Computed values

GGA-PBEsol predicts that Si substituting for Ru in Ru2Al3 [I4/mmm] (1 in 10) has a substitution energy E$_{sub}$ of 2.06 eV.